DFT results

Calculations on Mg<sub>B</sub> in BN [#216] (q = +1, 2S = 2, no scattering by free electrons or holes) with r2SCAN + T-matrix and Boltzmann transport (remark: this method missed its lab check on dopants that give free carriers; the defect's scattering is probably a little low; leaves out scattering by the defect's spin or reorientation; rough, as its spin state depends on the k-points; sensitive to a small gap between the defect's levels) yield a critical defect concentration for a 10% drop in κ<sub>L</sub> at 300 K of 3.6e+18 cm^-3 and a critical defect concentration for a 50% drop in κ<sub>L</sub> at 300 K of 7e+19 cm^-3.